Calculated properties

crystal; space group; case; theory; remark; result
spinel Mg2GeO4; -; O_i; r2SCAN with HSE06 band edges; further charges may be stable; "transition level ε(+1/0) measured from the VBM 1.32 eV; transition level ε(+1/0) measured down from the CBM 3.90 eV; transition level ε(0/-2) measured from the VBM 4.25 eV; transition level ε(0/-2) measured down from the CBM 0.98 eV"
Sr3Al2P4; #15; H_i; DD-RSH-CAM; -; "transition level ε(+1/-1) measured from the VBM 1.51 eV; transition level ε(+1/-1) measured down from the CBM 0.66 eV"
monoclinic HfO2; -; La_Hf–In_Hf; DFT-r2SCAN; the host may rearrange around In_Hf–La_Hf(0); transition level ε(0/-2) measured from the VBM 0.52 eV
Ca3SiO; #62; F_O; r2SCAN with HSE06 band edges; further charges may be stable; "transition level ε(+1/0) measured from the VBM 0.61 eV; transition level ε(+1/0) measured down from the CBM 0.00 eV"
kesterite Cu2ZnGeS4; -; V_Ge; r2SCAN with HSE06 band edges; further charges may be stable; "transition level ε(+2/+1) measured from the VBM 0.26 eV; transition level ε(+2/+1) measured down from the CBM 1.65 eV"
CdBeS2; #33; V_Be; DFT-HSE06; further charges may be stable; "transition level ε(+2/0) measured from the VBM 0.79 eV; transition level ε(+2/0) measured down from the CBM 2.80 eV; transition level ε(0/-2) measured from the VBM 1.44 eV; transition level ε(0/-2) measured down from the CBM 2.16 eV"
α-quartz SiO2; P3221; C on O's site next to Zr on Si's site; DFT-r2SCAN; C_O–Zr_Si(-1) has rearranged away from the named sites; transition level ε(0/-1) measured from the VBM 3.22 eV
paralstonite BaCa(CO3)2; -; V_O, 6g site at (0.19, 0.51, 0.64); r2SCAN with HSE06 band edges; further charges may be stable; "transition level ε(+2/+1) measured from the VBM 1.62 eV; transition level ε(+2/+1) measured down from the CBM 4.48 eV; transition level ε(+1/0) measured from the VBM 2.36 eV; transition level ε(+1/0) measured down from the CBM 3.74 eV"
wurtzite ZnO; P63mc; Ag on Zn's site next to Na on Zn's site; DFT-HSE06; -; "transition level ε(0/-1) measured from the VBM 0.66 eV; transition level ε(0/-1) measured down from the CBM 1.88 eV; transition level ε(-1/-2) measured from the VBM 1.84 eV; transition level ε(-1/-2) measured down from the CBM 0.69 eV"
BaHfSi3O9; #188; Al_Hf; r2SCAN with HSE06 band edges; further charges may be stable; "transition level ε(0/-1) measured from the VBM 1.83 eV; transition level ε(0/-1) measured down from the CBM 4.65 eV"
InNbO4; C2/m; Ni on Nb's site; DFT-HSE06; -; "transition level ε(-1/-2) measured from the VBM 1.90 eV; transition level ε(-1/-2) measured down from the CBM 3.15 eV; transition level ε(-2/-3) measured from the VBM 3.20 eV; transition level ε(-2/-3) measured down from the CBM 1.85 eV"
monoclinic Ga2O3; -; Sn_Ga–Be_Ga; PBE0; -; transition level ε(+1/0) measured from the VBM 1.21 eV
ordered Cd0.5Zn0.5Se; #8; Cd_i; r2SCAN+rVV10 with HSE06 band edges; further charges may be stable; "transition level ε(+2/0) measured from the VBM 1.76 eV; transition level ε(+2/0) measured down from the CBM 0.09 eV"
Bi4Ta2O11; #2; H_i; DD-RSH-CAM; -; "transition level ε(+1/-1) measured from the VBM 3.79 eV; transition level ε(+1/-1) measured down from the CBM 0.88 eV"
Li2TaNbO6; #146; V_Nb; DFT-HSE06; further charges may be stable; "transition level ε(+3/0) measured from the VBM 1.58 eV; transition level ε(+3/0) measured down from the CBM 3.57 eV; transition level ε(0/-5) measured from the VBM 2.38 eV; transition level ε(0/-5) measured down from the CBM 2.77 eV"
NaGaO2; #33; C_O, position 4a, x/a = 0.04, y/b = 0.59, z/c = 0.36; DFT-HSE06; further charges may be stable; "transition level ε(0/-1) measured from the VBM 3.95 eV; transition level ε(0/-1) measured down from the CBM 0.70 eV"
AgZnGaTe3; #8; Si_Ga; r2SCAN+rVV10 with HSE06 band edges; -; "transition level ε(+1/0) measured from the VBM 0.84 eV; transition level ε(+1/0) measured down from the CBM 0.13 eV"
GaAs; -; S_As–B_Ga; DFT-r2SCAN; -; transition level ε(+1/0) measured from the VBM 0.88 eV
beta-Bi2O3; -; Zr_Bi; DFT-HSE06; -; "transition level ε(+1/0) measured from the VBM 2.68 eV; transition level ε(+1/0) measured down from the CBM 0.00 eV"
kotoite-type Mg3(BO3)2; -; F_O, Wyckoff position 8h (0.2, 0.7, 0.36); r2SCAN with HSE06 band edges; -; "transition level ε(+1/-1) measured from the VBM 4.95 eV; transition level ε(+1/-1) measured down from the CBM 2.31 eV"
SrIn2S4; #70; V_In, Wyckoff position 32h (0.09, 0, 0.95); r2SCAN+rVV10 with HSE06 band edges; further charges may be stable; "transition level ε(+3/+2) measured from the VBM 0.47 eV; transition level ε(+3/+2) measured down from the CBM 2.75 eV; transition level ε(+2/+1) measured from the VBM 0.58 eV; transition level ε(+2/+1) measured down from the CBM 2.64 eV; transition level ε(+1/-1) measured from the VBM 1.51 eV; transition level ε(+1/-1) measured down from the CBM 1.70 eV"
Mg2Cd2TeSe3; #5; Ni_Mg; r2SCAN+rVV10 with HSE06 band edges; -; "transition level ε(+1/0) measured from the VBM 0.43 eV; transition level ε(+1/0) measured down from the CBM 1.95 eV; transition level ε(0/-1) measured from the VBM 2.08 eV; transition level ε(0/-1) measured down from the CBM 0.30 eV"
alpha-SnS; Pnma; Sb on Sn's site; r2SCAN+rVV10 with HSE06 band edges; further charges may be stable; "transition level ε(+1/0) measured from the VBM 1.17 eV; transition level ε(+1/0) measured down from the CBM 0.00 eV"
MgGe2O5; P-1; Cr on Mg's site; DFT-HSE06; further charges may be stable; "transition level ε(+3/+2) measured from the VBM 0.11 eV; transition level ε(+3/+2) measured down from the CBM 4.55 eV; transition level ε(+2/+1) measured from the VBM 0.18 eV; transition level ε(+2/+1) measured down from the CBM 4.48 eV; transition level ε(+1/0) measured from the VBM 3.62 eV; transition level ε(+1/0) measured down from the CBM 1.04 eV"
C12H18Br4; Cc; H vacancy, site 4a at 0.39 0.4 0.06; r2SCAN+rVV10 with HSE06 band edges; further charges may be stable; "transition level ε(+1/0) measured from the VBM 0.88 eV; transition level ε(+1/0) measured down from the CBM 4.48 eV; transition level ε(0/-1) measured from the VBM 3.12 eV; transition level ε(0/-1) measured down from the CBM 2.23 eV"
SrY2S4; #62; H_i; DFT-HSE06; -; "transition level ε(+1/-1) measured from the VBM 1.91 eV; transition level ε(+1/-1) measured down from the CBM 0.85 eV"
BaMg5Bi4; #164; Al_Mg, Wyckoff 2d, x = 1/3, y = 2/3, z = 0.2; r2SCAN+rVV10 with HSE06 band edges; -; "transition level ε(+1/0) measured from the VBM 0.58 eV; transition level ε(+1/0) measured down from the CBM 0.01 eV"
zircon LuVO4; -; Lu_i; DFT-HSE06; further charges may be stable; "transition level ε(+3/+2) measured from the VBM 2.37 eV; transition level ε(+3/+2) measured down from the CBM 2.11 eV; transition level ε(+2/+1) measured from the VBM 2.93 eV; transition level ε(+2/+1) measured down from the CBM 1.55 eV"
InPS4; #82; H_i; DFT-HSE06; -; "transition level ε(+1/-1) measured from the VBM 2.11 eV; transition level ε(+1/-1) measured down from the CBM 1.39 eV"
GaN; -; Co_Ga; DFT-HSE06; -; "transition level ε(+1/0) measured from the VBM 0.10 eV; transition level ε(+1/0) measured down from the CBM 3.09 eV; transition level ε(0/-1) measured from the VBM 1.46 eV; transition level ε(0/-1) measured down from the CBM 1.74 eV"
zinc-blende InP; F-43m; Sn on In's site next to a vacancy of P; DFT-r2SCAN; at or just beyond a band edge in HSE06; transition level ε(0/-1) measured from the VBM 1.07 eV
monoclinic ZrO2; #14; Ti_i; r2SCAN with HSE06 band edges; -; "transition level ε(+4/+3) measured from the VBM 2.50 eV; transition level ε(+4/+3) measured down from the CBM 2.70 eV; transition level ε(+3/+2) measured from the VBM 3.10 eV; transition level ε(+3/+2) measured down from the CBM 2.11 eV; transition level ε(+2/+1) measured from the VBM 3.93 eV; transition level ε(+2/+1) measured down from the CBM 1.27 eV"